Calculated properties

ωB97M-V//ωB97X-D3(BJ) predicts that gaseous Ti(OtBu)4 (name: tetrakis(tert-butoxo)titanium) has a Ti 3d share of the extra electron's orbital in the relaxed anion of 82 %, a O 2p share of the extra electron's orbital in the relaxed anion of 7 %, a share of the extra electron's orbital in the relaxed anion that lies outside the free atoms' occupied shells of 6 % and a root-mean-square radius of the extra electron's orbital in the relaxed anion of 1.2 Å.